Simulation summary

With HSE, we obtain for the (110) surface of Hf4ZrCo5 (P4/mmm) (8.8 Å film) a magnetic moment of 0.36 μB/atom.
Calculations on VCrMoMn3 (I4/mmm) with TM (remark: doubtful) yield a magnetic moment of 0.35 μB/atom.
With r²SCAN, we obtain for intermetallic CeAu₄Zn₂ (I4/mmm) a magnetic moment of 0.13 μB/atom.
Calculations on the (110) surface plane of intermetallic CrNi₅ (P4/mmm) (8.6 Å thick) with HSE12 yield a magnetic moment of 1.41 μB/atom.
Calculations on intermetallic FeNi₅Ga₂ (I4/mmm) with HSE yield a magnetic moment of 0.73 μB/atom.
Calculations on the (010) surface plane of magnesium manganese gallium nitride (Mg₂MnGaN₄) (Pmn2₁) (11.4 Å thick) with r²SCAN yield a magnetic moment of 0.25 μB/atom.
With HSE12, we obtain for a thin (11-20)-oriented layer of intermetallic Pt₂NiAg (thickness: approx. 8 Å) a magnetic moment of 0.52 μB/atom.
With r²SCAN, we obtain for the (010) surface of Na2US3 (C2/m) (17.8 Å film) a magnetic moment of 0.33 μB/atom.
With BEEF-vdW, we obtain for the (001) surface plane of europium dihydride (Pnma) (13.8 Å thick) a magnetic moment of 2.33 μB/atom.
With GGA-PBEsol, we obtain for a thin (110)-oriented layer of intermetallic MnPd₄Cu₄ (thickness: approx. 11 Å, indexing: ordered cell) a magnetic moment of 0.48 μB/atom.
Calculations on intermetallic MnAg₂Au₆Cu₂ (C2/m) with HISS yield a magnetic moment of 0.42 μB/atom.
Calculations on the (11-20) surface plane of cesium manganese bismuth chloride (CsMnBiCl₆) (P312) (10.2 Å thick) with r²SCAN+rVV10 yield a magnetic moment of 0.56 μB/atom.
Calculations on the (311) surface plane of molybdenum(IV) oxide (Fm-3m) (8.9 Å thick) with r²SCAN+SOC yield a magnetic moment of 0.67 μB/atom.
Calculations on nickel tantalum fluoride (NiTa₂F₁₂) (P-1) with rVV10 yield a magnetic moment of 0.13 μB/atom.
Calculations on MnTiSrBaSe₆ (P3m1) with optB88-vdW yield a magnetic moment of 0.28 μB/atom.
Calculations on the (11-20) surface of Co3NiCu2 (P-6m2) (4.9 Å film) with HISS yield a magnetic moment of 1.11 μB/atom.
With GGA-PBEsol, we obtain for the (100) surface plane of Fe₂YBSi (I4mm) (5.6 Å thick) a magnetic moment of 0.58 μB/atom.
Calculations on the (100) surface plane of intermetallic NiFe (P4/nmm) (3.7 Å thick) with GGA-PBEsol yield a magnetic moment of 1.73 μB/atom.
Calculations on sodium chromium oxide (Na₃CrO₄) (I-42m) with HSE yield a magnetic moment of 0.12 μB/atom.
Calculations on the (11-20) surface plane of intermetallic MoRhCo₂ (P3m1) (5.3 Å thick) with LDA yield a magnetic moment of 0.83 μB/atom.
Calculations on rock-salt plutonium bismuthide with HSE (remark: not the ground state) yield a magnetic moment of 2.57 μB/atom.
Calculations on intermetallic EuCdSn (P6₃mc) with v2-sregTM yield a magnetic moment of 2.33 μB/atom.
With TPSS, we obtain for potassium manganese trichloride (P4/mbm) (remark: not the ground state) a magnetic moment of 1.00 μB/atom.
Calculations on the (10-10) surface of GdPdTl (P-62m) (13.3 Å film) with HISS yield a magnetic moment of 2.46 μB/atom.